Calculated properties

Calculations on ordered Zn$_{0.25}$Mg$_{0.75}$Se$_{0.25}$Te$_{0.5}$S$_{0.25}$ (Pm) with DFT (LDA) (remark: doubtful: it includes the strain energy of another functional's geometry) yield a heat of formation of -0.92 eV atom⁻¹.